First-principles data

HSE06 predicts that Ta3Ni5Sb5 (No. 5) has a calculated band gap of 0.76 eV. HSE06 gives InGa2S4 (No. 44) a calculated band gap of 2.74 eV. r2SCAN predicts that CsNi2Ge2 (I4/mmm) has a calculated band gap of 0.00 eV. HSE06 gives anti-Ruddlesden-Popper Sr4P2O (No. 139) a calculated band gap of 1.92 eV. HSE06 with spin-orbit coupling predicts that Na2TaNbO4 (No. 51) has a calculated band gap of 2.31 eV. r2SCAN+rVV10 predicts that Ta2MoSi6 (No. 21) has a calculated band gap of 0.00 eV. r2SCAN+rVV10 predicts that CsMnO4 (caesium permanganate) (No. 62) has a calculated band gap of 2.38 eV. r2SCAN predicts that Zn2InAlAs2S2 (No. 4) has a calculated band gap of 1.42 eV. r2SCAN predicts that Ba2PdGaO2 (No. 129) has a calculated band gap of 0.00 eV. HSE06 gives KGeTaO5 (No. 33) a calculated band gap of 5.68 eV. r2SCANh gives Rb11Hg(COS)(OCN)11 (P1) a calculated band gap of 3.78 eV. HSE06 gives LiMgBeInTe4 (No. 82) a calculated band gap of 2.52 eV. HSE06 gives FeAl2VO6 (No. 146) a calculated band gap of 2.50 eV. HSE06 predicts that BiHfTaO6 (No. 149) has a calculated band gap of 3.60 eV. r2SCAN gives Ti8N5 (No. 25) (spin polarization neglected) a calculated band gap of 0.00 eV. r2SCAN+rVV10 gives Li3In7P8 (No. 119) a calculated band gap of 1.02 eV.